First-principles data

At the DFT-r2SCAN level, Li5PS4Cl2 in Amm2 (biaxial ε_∥ = -1%, (001) plane) shows a hole mass (harmonic mean over directions) of 1.371 m_e, an energy relative to the unstrained cell of 0.967 meV/atom and a mean in-plane stress, positive in tension of -0.740 GPa. At the DFT-r2SCAN level, thenardite (Na2SO4) in Fddd (remark: doubtful) shows a hole mass (harmonic mean over directions) of 4.147 m_e. According to DFT-PBEsol, KAgO in I4/mmm has a hole mass (harmonic mean over directions) of 3.018 m_e. According to DFT-PBE, HfGe3O8 in P2/m (using the HfTi3O8 cell parameters) has a hole mass (harmonic mean over directions) of 1.690 m_e. At the DFT-PBE level, La2ScYO6 in P4/mmm (remark: doubtful) shows a hole mass (harmonic mean over directions) of 0.714 m_e. At the PBE+D3(BJ) level, Na4AuCuP2 in C2/m shows a hole mass (harmonic mean over directions) of 0.423 m_e. According to DFT-PBEsol, a two-dimensional crystal of InGaSSe (isotropic in-plane strain of +1%) has a hole mass (harmonic mean over directions) of 2.657 m_e, an energy relative to the unstrained cell of 1.327 meV/atom and a mean in-plane stress, positive in tension of 0.834 N/m. At the rev-vdW-DF2 level, Ge4SSe3 in Pm (remark: doubtful) shows a hole mass (harmonic mean over directions) of 0.489 m_e. According to PW91, ordered AlP0.5As0.5 in P-4m2 has a hole mass (harmonic mean over directions) of 0.297 m_e. At the DFT-PBEsol level, LaLuAl2O6 in R32 shows a hole mass (harmonic mean over directions) of 0.913 m_e. At the DFT-r2SCAN level, YScGa2O6 in P-3m1 (biaxial ε_∥ = +1.5%, (10-10) plane) shows a hole mass (harmonic mean over directions) of 1.210 m_e, an energy relative to the unstrained cell of 4.246 meV/atom and a mean in-plane stress, positive in tension of 4.118 GPa. According to DFT-r2SCAN, WMoO6 in P21 (+2.25% uniaxial strain along [100], other dimensions held) (remark: doubtful) has a hole mass (harmonic mean over directions) of 2.079 m_e.